DFT results

amorphous 4:1:1 indium-gallium-zinc oxide, O atom (neighbours Ga at 1.85 Å (which has 5 O), In at 2.05 Å (5 O), In at 2.05 Å (4 O)), pristine structure from quench run 2 | r2SCAN ΔSCF (remark: not checked against measurements; a learned potential made the glass) | ΔBE(O 1s) relative to the O mean in the defect-free film: 0.32 eV
H-transfer step from adsorbed CH2C(O)O to the Ir(211) surface, CH2C(O)O* → CHC(O)O* + H* | harmonic transition-state theory on r2SCAN+rVV10//rev-vdW-DF2 (remark: the same calculation in rev-vdW-DF2 missed its lab check on barriers) | log10 k_fwd (s⁻¹) at 200 °C: 7.2 | log10 k_fwd (s⁻¹) at 300 °C: 8.4 | log10 k_fwd (s⁻¹) at 400 °C: 9.2 | log10 k_b (s⁻¹ per site, unit coverages) at 300 °C: 4.5
GaN (gallium mononitride), interstitial rhodium, N↑ − N↓ equivalent to 1 μB at q = +2 and 2 μB at q = +1 | HISS | ΔQ (+2/+1): 2.51 amu^½ Å | largest atomic displacement between the +2 and +1 charge states: 0.14 Å
Re substituting for Zr in free-standing monolayer 1T-ZrS2 | HSE06 (remark: such sites, shapes and spins missed their lab check) | net magnetic moment from spin at q = +2: 1 μB | minimum Re–S distance for defect charge +2: 2.15 Å | Re Bader charge, charge state +2: 1.52 e | net magnetic moment from spin at q = +1: 2 μB | net magnetic moment from spin at q = 0: 3 μB | minimum Re–S distance for defect charge 0: 2.45 Å